Crystal	Symmetry	Functional	Result
YbCl$_{2}$ (ytterbium(II) chloride)	Pbca	HSE06	calculated VBM–CBM gap 3.53 eV
AgCuTiCl$_{6}$	R3	HSE06	calculated smallest direct gap 1.95 eV; ρ$_{calc}$ 2.93 g/cc; energy relative to competing phases 40 meV/atom